[r2SCAN+rVV10] HfSnO3 (R-3), temperature: 600 K: frequency below which heat is carried (50%) = 35 cm-1, frequency below which heat is carried (90%) = 97 cm-1
[r2SCAN+U] NiSi(BO3)2 (R-3), temperature: 600 K: frequency below which heat is carried (50%) = 133 cm-1, frequency below which heat is carried (90%) = 389 cm-1
[r²SCAN] europium fluorochloride (P4/nmm), temperature: 600 K: frequency below which heat is carried (50%) = 55 cm-1, frequency below which heat is carried (90%) = 231 cm-1
[r2SCAN+rVV10] molybdenum sulfide selenide (P-3m1), temperature: 300 K: frequency below which heat is carried (50%) = 85 cm-1, frequency below which heat is carried (90%) = 142 cm-1
[r2SCAN+U] BaMn(AsO4)2 (C2/m), temperature: 300 K: frequency below which heat is carried (50%) = 98 cm-1, frequency below which heat is carried (90%) = 358 cm-1
[r2SCAN+rVV10] SrCa2BiN (P4/mmm), temperature: 600 K: frequency below which heat is carried (50%) = 74 cm-1, frequency below which heat is carried (90%) = 269 cm-1
[r²SCAN] hexagonal pentatitanium trisilicide, temperature: 300 K: frequency below which heat is carried (50%) = 103 cm-1, frequency below which heat is carried (90%) = 239 cm-1
[r²SCAN] AgRuTeO6 (P-31c), at 600 K: frequency below which heat is carried (50%) = 61 cm-1, frequency below which heat is carried (90%) = 272 cm-1
[r2SCAN+U] InGa2MoO6 (C2/c), at 300 K: frequency below which heat is carried (50%) = 61 cm-1, frequency below which heat is carried (90%) = 151 cm-1
[r²SCAN] scheelite-type thorium germanate, temperature: 600 K: frequency below which heat is carried (50%) = 57 cm-1, frequency below which heat is carried (90%) = 277 cm-1
[r²SCAN] Ga4Al2O9 (P-3c1), at 600 K: frequency below which heat is carried (50%) = 96 cm-1, frequency below which heat is carried (90%) = 200 cm-1
[r²SCAN] CaHfO3 (R-3), at 300 K: frequency below which heat is carried (50%) = 56 cm-1, frequency below which heat is carried (90%) = 185 cm-1